{"compound": "ZnSiN2", "space_group": "P3m1", "system": "-1% uniaxial strain along [0001]", "method": "DFT (PBEsol)", "energy difference ΔE with respect to the unstrained lattice [meV/atom]": 1.242, "tension-positive uniaxial stress [GPa]": -3.675}
{"compound": "TaVSe5", "space_group": "Pm", "method": "r2SCAN+D3(BJ)-ATM", "net spin moment [μ_B/atom]": 0.07}